r2SCAN run on Mn diffusion along the coincidence interface of Ru(0001) with β-Si3N4(0001), 25:3 coincidence cell, rotation angle 30°, Si3N4 strained by 2.6% and 2.6% (remark: this method missed its lab check; an idealized interface) finished: relative energy of substitutional Mn, referenced to the most stable Mn state there = 0.00 eV, energy of the Mn–vacancy pair on the Ru lattice sites above the Mn ground-state configuration there = 0.92 eV, relative energy of the Mn interstitial or interstitialcy, referenced to the most stable Mn state there = 0.45 eV
r2SCAN run on manganese diffusion along the Σ5 (310)[001] symmetric tilt grain boundary in fcc rhodium (remark: this method missed its lab check) finished: relative energy of substitutional Mn, referenced to the most stable Mn state there = 0.00 eV, energy of the Mn–vacancy pair on the Rh lattice sites above the Mn ground-state configuration there = 1.29 eV, relative energy of the Mn interstitial or interstitialcy, referenced to the most stable Mn state there = 0.84 eV